Computed values

Crystal, System, Functional, Remark, Energy of the crystal that it was cut from relative to the bulk monoclinic (P21/c) phase [meV per cation]
a free-standing (011) film of 4 cation layers cut from polar orthorhombic (Pca21) HfO2, "polar axis c, bare", LDA on r2SCAN+rVV10 geometries, not checked against measurements, 48.6